{"compound": "Ti2Co3In", "space_group": "P4/mmm", "method": "r2SCAN", "bare intraband plasma frequency ħω_p [eV]": 3.16, "minimum unscreened ħω_p over polarizations [eV]": 1.37, "energy of the lowest plasmon mode [eV]": 14.64, "solar absorptance of an opaque sample [%]": 48, "visible light transmission (VLT) through a 10 nm film [%]": 17, "hyperbolic spectral bandwidth Δ(ħω) [eV]": 0.21}
{"compound": "Lu5Ir4Si10", "space_group": "P4/mbm", "method": "r2SCAN", "nearest-neighbour spacing d(Si–Si) [angstrom]": 2.34, "first-neighbor distance r(Ir–Si) [angstrom]": 2.37, "first-neighbor distance r(Lu–Si) [angstrom]": 2.83}